First-principles data

Within DFT-r2SCAN, GaAlAs2 (space group P-4m2) in which Be replaces 3.12% of the Al atoms (3.4×10²⁰ cm⁻³) (periodically doped ordered alloy, neutral impurities, r2SCAN cell parameters from before doping, excluding SOC) (remark: not checked against measurements) is found to have a number of free holes per dopant atom of 1.
2H-MoTe2 (space group P63/mmc) with Sb replacing 1% of the Te atoms (2.6×10²⁰ cm⁻³) (layered bulk, neutral dopants in a periodic supercell, undoped r2SCAN+rVV10 lattice parameters, without SOC) was studied in TASK on r2SCAN+rVV10 geometries (remark: not checked against measurements), where its number of free holes per dopant atom equals 1.
Within LAK on r2SCAN geometries, heavily magnesium-doped AlSb (F-43m, 1.1×10²¹ dopant atoms/cm³ on 6.25% of the aluminum sites) (periodic doping, neutral charge state, lattice vectors held at pristine r2SCAN+rVV10 values, SOC off) (remark: not checked against measurements) is found to have a number of free holes per dopant atom of 1.
γ-InSe (R3m) with P on 6.25% of the Se sites (1.1×10²¹ cm⁻³) (bulk layered crystal, periodic array of neutral dopants, site beside 3 In (in its layer's lower half, along z), at the undoped r2SCAN+rVV10 lattice, site symmetry 3m, no spin-orbit coupling) was studied in r2SCAN on r2SCAN+rVV10 geometries (remark: not checked against measurements; another form is close in energy, and other methods may prefer it), where its number of free holes per dopant atom equals 1.